surface reaction Al(N(CH3)2)F2(ads) → AlF2(ads) + N(CH3)2(ads) on NiAl(110), Al/Ni-terminated / RPBE//rev-vdW-DF2 (remark: this method puts whole depositions too far uphill) / energy change of the surface reaction, each species adsorbed on its own: 0.81 eV